Computed values

LAK predicts that FeAl2Cd4 in C2/m, no. 12 (remark: doubtful: it includes the strain energy of another functional's geometry) has a mixing enthalpy with respect to Cmcm FeAl6 and Cmcm FeCd6 of 133.0 meV atom⁻¹.